DFT results

GeC (R-3m) was studied in rSCAN, where its calculated Eg^dir equals 1.873 eV.
Within GW (G0W0@PBE), cubic HgF2 (5 GPa) is found to have a calculated Eg^dir of 2.651 eV.
Within GW (G0W0@PBEsol), MgCdZn2O4 (Amm2) (+2.4% (001) biaxial strain) is found to have a calculated Eg^dir of 1.614 eV.
Mo2S3Te (P3m1) was studied in GW (G0W0@LDA), where its calculated Eg^dir equals 1.295 eV.
TiZrSi2O8 (I-4) was studied in PBE, where its calculated Eg^dir equals 2.468 eV.
SnSi3C4 (P-43m) (4 GPa) was studied in PBEsol+SOC, where its calculated Eg^dir equals 1.748 eV.
Within LAK, InSbO2S2 (Cmmm) is found to have a calculated Eg^dir of 0.858 eV.
NaLi7O4 (P-43m) (+3% [110]/[001] shear strain) was studied in PBE, where its calculated Eg^dir equals 4.418 eV.
Sn2ZrSiO6 (Amm2) (on the lattice of Ge2ZrSiO6) was studied in PBE, where its calculated Eg^dir equals 2.000 eV.
Within LDA, ScGe2SbTe5 (P3m1) (+1.5% biaxial strain in the (0001) plane, other dimensions held) is found to have a calculated Eg^dir of 0.450 eV.
Within PBEsol, a sheet of Zr3Se5S is found to have a calculated Eg^dir of 1.155 eV.
Within HSE06@PBE, Li2BiNbO6 (R3) (uniaxial strain ∥ [0001]: +1%) is found to have a calculated Eg^dir of 3.224 eV.
Ge4S3Se5 (C2) (+1% (001) biaxial strain) was studied in PBE0@PBE, where its calculated Eg^dir equals 3.480 eV.
Within WC, Sc3InN4 (Pm-3m) ((001) in-plane biaxial strain of -2.4%, no out-of-plane cell relaxation) is found to have a calculated Eg^dir of 0.531 eV.
Within PBE, BaSrZr2O6 (P4/mmm) (+6.75% [100]/[001] shear strain) is found to have a calculated Eg^dir of 3.147 eV.
A nanosheet of InS (using the InSe cell parameters) was studied in PBE, where its calculated Eg^dir equals 1.844 eV.
Within HSE06, PbMgSSe (Pmm2) is found to have a calculated Eg^dir of 2.445 eV.
SiC (P3m1) was studied in HSE06, where its calculated Eg^dir equals 3.964 eV. When SiC (3C, F-43m) is measured, the smallest direct gap is 5.8 eV (X5v-X1c critical point transition, assigned with band calculation, reflectivity).
Within PBE+D3(BJ), CuGaCl4 (P2/m) (using the CuAlCl4 cell parameters) is found to have a calculated Eg^dir of 0.627 eV.
WMo3S6Se2 (Pm) (uniaxial strain ∥ [010]: -1%) was studied in WC, where its calculated Eg^dir equals 1.372 eV.
Within HSE06, a nanosheet of HfZrTe2Se2 (biaxially strained in plane by +0.8%) is found to have a calculated Eg^dir of 0.353 eV.
Within HSE06@PBE, Zr3Si3N8 (R3) (-2.4% biaxial strain in the (0001) plane) is found to have a calculated Eg^dir of 3.920 eV.
MgBe2N2 (P-3m1) was studied in HSE06@PBE, where its calculated Eg^dir equals 6.505 eV.
scheelite-type NaO4I (I4_1/a) ((001) in-plane biaxial strain of +3%, no out-of-plane cell relaxation) was studied in HSE06@PBE, where its calculated Eg^dir equals 4.005 eV.